{"formula": "cubic strontium titanium oxide", "sg": "Pm-3m, No. 221", "xc": "SevenNet-l3i5+D3(BJ) (machine-learned potential)", "energy relative to the P4mm structure [meV/atom]": 0.08}